| Formula | Space group | Method | Computed E_gap [eV] |
|---|---|---|---|
| CsBiCdCl₆ | P312 | HSE06 | 5.06 |